Simulation summary

Ca2In8Ga [Cmmm], Cd substituting for In (site 3 of 3), 1 in 24; HSE06; density of states within about 0.4 eV of the Fermi level 0.409 states/eV per atom